SiBr3N(CH3)2* → SiBr2N(CH3)2* + Br* on the Mo/Si-terminated (110) surface of tetragonal MoSi2
functional: harmonic transition-state theory on rev-vdW-DF2
remark: this method missed its lab check on barriers; further bonds break past the saddle
log10 of the reverse rate constant in s⁻¹ at 300 °C, per site at unit coverages: 5.5
log10 of the reactive sticking probability at 300 °C: 0.0

elementary step Mo(C6H6)2* → Mo(C6H6)* + C6H6* on Mo(110) at an O precoverage of 11.4 nm⁻², 1.75 nm² cell
functional: harmonic transition-state theory on RPBE//rev-vdW-DF2
remark: the layer rearranges into a higher form than its reference, and a lower one may exist; the layer has a lower arrangement that the search missed; the path may rise further; only an estimate, as no saddle converged
log10 of the reverse rate constant in s⁻¹ at 300 °C, per site at unit coverages: 13.1

the reaction SiH2I2* → SiH2I* + I* on Co/Si-terminated CoSi(100) precovered with 20.5 Co per nm², 1.17 nm² cell
functional: harmonic transition-state theory on RPBE//rev-vdW-DF2
remark: an adsorbed state may be short-lived; further bonds break past the saddle
log10 of the reverse rate constant in s⁻¹ at 300 °C, per site at unit coverages: -9.2

reaction Ru(cymene)(tmm)* + O* → Ru(cyclo[C(C(CH3)2)CHCHC(CH3)CHCH])(tmm)* + OH* on Ru(0001), cymene: p-cymene, tmm: trimethylenemethane
functional: harmonic transition-state theory on rev-vdW-DF2
remark: this method missed its lab check on barriers; an adsorbate's ring lies on the surface, and has nearly left its metal; only an estimate, as no saddle converged
log10 of the reverse rate constant in s⁻¹ at 300 °C, per site at unit coverages: -19.5